polar o-HfO2 with 6.25% of the cations replaced by Sr and 3.12% of the O sites left vacant as compensation ((111) layer under equibiaxial strain of 0%, one Hf30Sr2O62 special quasi-random cell, domain-wall-free switching with interchange of spacer and polar sublayers) was studied in r2SCAN (remark: the same calculation in r2SCAN+rVV10 missed its lab check; real films switch at far lower fields), where its intrinsic coercive field from the maximum slope of the switching path, forward equals 8.3 MV/cm and its ideal coercive field from the steepest point of the switching energy profile, backward equals 3.9 MV/cm.